| formula | symmetry | case | functional | remark | result |
|---|---|---|---|---|---|
| baddeleyite-type hafnium oxide | - | Mo(i), charge -1, spin 1/2, about C1 symmetry, nucleus: Hf with 7 O at 2.03 to 2.26 Å, 3.59 Å from the atom with the most spin | DD-PBE0 on HSE06 geometries | - | Voronoi atomic spin population ρ 0.005 electrons |
| MgO | Fm-3m | Sc on Mg's site, charge +1 | DFT-r2SCAN | - | diagonal element of the isotropic on-site force-constant matrix of Sc 20.6 eV/Å² |
| vacancy-compensated Ca-doped Pca2₁ Hf0.5Zr0.5O2, Ca on 3.12% of cation sites and vacancies on 1.56% of O sites | - | (111) thin film under -1% epitaxial strain, equal biaxial, one Zr16Hf15CaO63 SQS supercell, single-domain, Cartesian 1 along the longest lattice vector of the polar cell, 3 along +P with fluorite as the zero of polarization | DFT (LDA) | not checked against measurements | C44 87 GPa; C55 91 GPa; C66 127 GPa |
| 2D GeSe (monolayer, SnS prototype) | - | structural relaxation initialized in a polar state | DFT-r2SCAN | not checked against measurements | armchair lattice constant 4.753 Å; lattice constant along the zigzag direction 3.753 Å; thickness t between the top and bottom planes of atoms 2.61 Å; polar shift of the metal sublattice along the armchair direction 0.648 Å; 2D in-plane polarisation 513 pC/m; metal-ion effective charge averaged over its polar off-centering 4.4 e |
| aluminum | Fm-3m | step along [010] on the (100) surface, vicinal (301), 6.0 Å terraces, step height 1 ML, no reconstruction, Al site with CN = 8 for r_cut = 3.41 Å | DFT-PBEsol | - | outward displacement from the bulk position normal to the vicinal surface 0.00 Å; mean bond strain with respect to the bulk crystal -0.2 % |
| zirconium-doped wurtzite GaN (12.5% of the cation sites) with 4.17% compensating cation vacancies | - | unstressed, disorder represented by a single Ga40Zr6N48 quasirandom cell | DFT (LDA) | not checked against measurements | √(C33^D/ρ) 7.01 km/s |
| gaseous Al(iPr)2 | - | name: diisopropylaluminium | PBE0-D3(BJ)//ωB97X-D3(BJ) | - | first adiabatic ionization energy 5.97 eV |
| amorphous InGaZnO4 quenched at 270 K/ps | - | O atom (bonded to 2 Ga and 1 Zn; 2.95 Å from the defect) at an O vacancy holding one H (charge +1; as H on metal; the missing O was bonded to 2 In, 1 Ga and 1 Zn; nearest metals In at 2.0 Å, Zn at 2.2 Å, In at 2.8 Å, Ga at 3.3 Å and Ga at 3.5 Å) | HSE06 on r²SCAN geometries | such values missed their lab check; a learned potential made the glass; includes a lasting rearrangement of the glass | ¹⁷O NMR quadrupolar coupling parameter C_Q 5.40 MHz |
| gas-phase reaction Si(NiPr2)(OMe)3 → Si(NHiPr)(OMe)3 + propene | - | - | PBE0-D3(BJ) | not checked against measurements | one-step activation enthalpy at 298 K 285.7 kJ mol⁻¹; entropy change from reactants to transition state at 298 K and 1 bar, one step -9 J/(mol K) |
| zinc-blende gallium arsenide | F-43m | Pb(Ga), +1 charge state, 1 × 10²⁰ defects per cm³, at 300 K within the relaxation time approximation, excluding scattering by free carriers | PBEsol (partly with r²SCAN force constants) + T-matrix and Boltzmann transport | the same calculation in r2SCAN missed its lab check on dopants that give free carriers; the defect's scattering is probably a little low; from a small supercell, whose images affect the defect strongly | phonon frequency at 50% cumulative lattice thermal conductivity 1.7 THz; Λph at 50% cumulative κph 110 nm |
| vacancy-compensated Ba-doped Pca2₁ Hf0.5Zr0.5O2, Ba on 3.12% of cation sites and vacancies on 1.56% of O sites | - | no applied stress, random alloy modelled by one Zr16Hf15BaO63 SQS, single-domain, axis convention: 1 the longest axis, 3 parallel to P on the fluorite-referenced branch | DFT-PBEsol | not checked against measurements | piezoelectric modulus e33 -1.43 C m⁻²; piezoelectric modulus e31 -1.52 C m⁻²; piezoelectric modulus e32 -1.72 C m⁻²; piezoelectric modulus e15 -0.25 C m⁻²; piezoelectric modulus e24 0.64 C m⁻² |
| H-passivated 4H-SiC(0001) | - | reaction CH4(g) + H* → CH3* + H2(g) (exchange with a surface group; the two bonds swap partners) at a surface Si atom, 0.98 nm² slab cell | RPBE//r²SCAN+rVV10 | not checked against measurements | forward reaction barrier from the adsorbed state 3.68 eV; transition state energy with respect to the isolated reactants 3.71 eV; reverse reaction barrier relative to the adsorbed product state 3.19 eV; effective energy barrier including the desorption step (largest climb from any state to any later state) 3.71 eV |
| O-bound Ru(CO)3(TMM·H) complex from the reaction of Ru(TMM)(CO)3 (TMM = trimethylenemethane) with surface O-H on amorphous SiO2 having 4.1 OH per nm² | - | reaction Ru(CO)3(tmm·H)* + H2 → RuH(CO)3(tmm·H)* + H* (with that H on an atom that held the fragment), 1.45 nm² surface unit cell, gas-phase pressure of 10 Pa | transition-state theory on optB88-vdW//r²SCAN+rVV10 | not checked against measurements; one patch of a glass that a learned potential made; the slab has a lower form; with estimated vibrations | log10(k/s⁻¹) from the adsorbed state at 250 °C -1.4 |
| exit-channel complex of the gas-phase Pt(CH3)2(CO)2 + BH3 → PtH(CH3)(CO)2 + BH2CH3 ligand exchange | - | calculated as a singlet | PW6B95-D3(BJ)//ωB97X-D3(BJ) | not checked against measurements | 298 K enthalpy referenced to the isolated reactants -103.7 kJ mol⁻¹ |
| neutral Li atom interacting with a neutral Cr atom in vacuum | - | lowest electronic state found, interaction energy divided by the bare nuclear Coulomb repulsion | scalar-relativistic r²SCAN | not checked against measurements | Coulomb screening function at an internuclear distance of 0.7 Å 0.0464; Coulomb screening function at an internuclear distance of 0.8 Å 0.0331; Coulomb screening function at an internuclear distance of 0.9 Å 0.0235; Coulomb screening function at an internuclear distance of 1 Å 0.0170; Coulomb screening function at an internuclear distance of 1.1 Å 0.0129; Coulomb screening function at an internuclear distance of 1.2 Å 0.00987 |
| amorphous In-Ga-Zn oxide (In:Ga:Zn = 1:1:2) | - | O atom (bonded to 2 In and 2 Ga at 1.87 to 2.50 Å), defect-free, quenched sample 1 | HSE06 on r²SCAN geometries | such values missed their lab check; a learned potential made the glass | ¹⁷O NMR quadrupolar coupling parameter C_Q 4.40 MHz |
| amorphous oxide with a metal composition of In:Ga:Zn = 2:1:2 | - | O atom (of a hydroxyl; neighbours Zn at 1.96 Å (which has 4 O), Zn at 2.28 Å (5 O), In at 2.53 Å (6 O); H at 0.968 Å; 0.97 Å from the defect) at interstitial H (charge -1; as a hydroxyl; nearest metals Zn at 2.5 Å, In at 2.6 Å, Ga at 2.6 Å, Zn at 2.6 Å and Zn at 2.7 Å) | LAK on r²SCAN geometries | such values missed their lab check; a learned potential made the glass; it may ionize in a larger cell; metals trap two of the electrons, and in HSE06 such forms are almost never as stable as charge +1 | ¹⁷O NMR quadrupolar coupling parameter C_Q -7.05 MHz; EFG asymmetry parameter η 0.62 |
| perovskite CaTiO3 with 1 Y for Ti and 1 interstitial H in 8 formula units | - | lowest arrangement found, stress-free, space group P1, pseudocubic axes a ≤ b ≤ c, single domain at 0 K and fixed strain | DFT-PBEsol | the same calculation in r2SCAN+rVV10 missed its lab check; seems to include a switch that may be irreversible; the cell is polar, so this may be a frozen ferroelectric's response; r2SCAN+rVV10 overestimates undoped CaTiO3's permittivity | dielectric constant along b between fields of ±1 MV/cm 144; polarization change ΔP along b under a field of 1 MV/cm applied in the stiffer sense 6.55 μC/cm²; stored energy density ∫E dP from 0 to 1 MV/cm along b, on the stiffer side of the P–E curve 2.92 J/cm³; induced dipole moment per unit volume at 1 MV/cm along the dielectrically softer sense of b 18.84 μC/cm²; stored energy density at 1 MV/cm along the b axis for the softer field polarity 3.55 J/cm³ |
| AlH2(Me-amd) adsorbed on Al-terminated RuAl(100) | - | Me-amd: N,N'-dimethylacetamidinate | detailed balance with unit sticking on RPBE//rev-vdW-DF2 | the same calculation in rev-vdW-DF2 missed its lab check on binding energies | log10 of the rate constant for desorption in s⁻¹ at 200 °C 6.8; log10 of the rate constant for desorption in s⁻¹ at 300 °C 9.1; log10 of the rate constant for desorption in s⁻¹ at 400 °C 10.7 |
| electron-attachment-induced fragmentation of vapor-phase AsO2H into AsO2⁻ and neutral H | - | - | ωB97M-V//ωB97X-D3(BJ) | not checked against measurements | thermochemical threshold Eth(0 K) -1.14 eV |
| CH3O-covered Si-terminated TiSi(210) surface (cell axes b < c < a) | - | simulation cell of 0.97 nm² in the surface plane | RPBE//rev-vdW-DF2 | not checked against measurements | E_f/adsorbate (mean) at 1.0 per nm², gas references CH4, H2O and H2 0.44 eV; E_f/adsorbate (mean) at 2.1 per nm², gas references CH4, H2O and H2 0.43 eV; E_f/adsorbate (mean) at 3.1 per nm², gas references CH4, H2O and H2 0.47 eV; E_f/adsorbate (mean) at 4.1 per nm², gas references CH4, H2O and H2 0.49 eV; E_f/adsorbate (mean) at 6.2 per nm², gas references CH4, H2O and H2 0.81 eV; E_f/adsorbate (mean) at 8.2 per nm², gas references CH4, H2O and H2 1.06 eV |
| P at the Ru(0001)/TiN(111) coincidence interface with Ti-terminated TiN | - | substitution at the most compressed Ru site, coverage one solute per 1.01 nm², 16 and 13 surface cells matched, relative rotation 13.9°, TiN strained 0.3% and 0.3% | DFT-r2SCAN | not checked against measurements; an idealized interface, with no sites tried inside the TiN | ΔE_seg (bulk Ru substitutional reference, negative = exothermic segregation) -0.30 eV |
| gaseous La(OH) | - | name: hydroxolanthanum | PBE0-D3(BJ)//ωB97X-D3(BJ) | not checked against measurements | first adiabatic ionization energy 5.32 eV; vertical first electron affinity 0.49 eV; EA_ad 0.49 eV; anion vertical detachment energy 0.59 eV |
| (2×1)-reconstructed Si0.5Ge0.5(100) with each dimer atom capped by one Cl | - | reaction BCl3 → BCl2* + Cl* (with further changes of bonds, opening one of the surface's Si-Ge bonds), 1.22 nm² surface unit cell, gas-phase pressure of 10 Pa | transition-state theory on r²SCAN+rVV10 | this method missed its lab check on sticking probabilities; one random arrangement of the alloy | Arrhenius Ea of the reaction from the adsorbed state at 250 °C 1.92 eV; log10(ν / s⁻¹) of the reaction out of the adsorbed state at 250 °C 11.5; log10(k/s⁻¹) from the adsorbed state at 250 °C -7.0; lg(rf / s⁻¹) per site, reverse reaction excluded, T = 250 °C -16.5 |